First-principles data

When Pt2RhAl (P4/mmm) is calculated with optPBE-vdW, the E_form is -0.61 eV per atom.

When LaSO (Cmce) is calculated with r2SCAN+rVV10, the E_form is -2.98 eV per atom.

When NbCuZn (P-6m2) is calculated with HSE06, the E_form is 0.07 eV per atom.

We ran PBEsol on PtAuAl₂ (Fm3̄m) and found that its E_form is -0.62 eV per atom.

We ran PBEsol on NaScCu₂Cl₆ (R3̄) and found that its E_form is -1.40 eV per atom.

We ran WC on AgAlTe₂ (P4₂/m) and found that its E_form is -0.16 eV per atom.

When Hf₂N₂Te (Immm) is calculated with r2SCAN, the E_form is -1.72 eV per atom.

We ran LDA on HfSnO₄ (P2₁/m) and found that its E_form is -2.89 eV per atom.

We ran r2SCAN on TaNbRu₃ (Cmcm) and found that its E_form is -0.24 eV per atom.

We ran LDA on CrMn₂Ru (Fm3̄m) (remark: doubtful) and found that its E_form is 0.24 eV per atom.

We ran PET-OMat-S (machine-learned potential) on Na2Mg2SbAs (P4/nmm) (2 + 2 superlattice) and found that its E_form is -0.56 eV per atom.

We ran r2SCAN on PbO2 (Pnma) and found that its E_form is -0.90 eV per atom. As measured, PbO2 (plattnerite, P42/mnm) has a formation enthalpy of -277.4 kJ/mol (298.15 K).

We ran LDA on Ag4Mg2InGa (P4/mmm) (remark: doubtful: it includes the strain energy of another functional's geometry) and found that its E_form is -0.18 eV per atom.

We ran PBEsol on BaRuGa₃ (I4mm) and found that its E_form is -0.26 eV per atom.

When L10 VPt is calculated with OFR2, the E_form is -0.59 eV per atom.

When ZrPtPdZn (Imm2) is calculated with TPSS (remark: doubtful: it includes the strain energy of another functional's geometry), the E_form is -0.76 eV per atom.

We ran RPA@r2SCAN on Ba₂GaTaO₆ (Fm3̄m) and found that its E_form is -3.04 eV per atom.

When ordered RhAsTe₀.₇₅S₀.₂₅ (Cm) is calculated with MACE-MPA-0 (machine-learned potential), the E_form is -0.50 eV per atom.

We ran r2SCAN on Ta3V3CN2 (P3m1) and found that its E_form is -0.83 eV per atom.

We ran RPA@r2SCAN on YTi₂N₃ (P3̄m1) and found that its E_form is -1.72 eV per atom.

We ran rVV10 on Cr₃S₂ (I4/mmm) and found that its E_form is -0.24 eV per atom.

When LiSnAs (R3̄m) is calculated with PBEsol, the E_form is -0.38 eV per atom.

We ran r2SCAN on TaPdGe (P6₃mc) and found that its E_form is -0.26 eV per atom.

We ran r2SCAN on SrPdRhGe2 (I-4m2) and found that its E_form is -0.75 eV per atom.